DFT results

Task: estimate the r2SCAN+rVV10 result for the etch step O2(g) → 2 O (each on 1 Ti) (O2 breaking its O-O bond) on adsorbate-free TiN(100) (periodic surface cell, 1.16 nm² in area).
Answer: atomic charge of the reacting Ti atom at the transition state from Bader analysis 2.00 e and atomic charge of the reacting N atom at the transition state from Bader analysis -1.67 e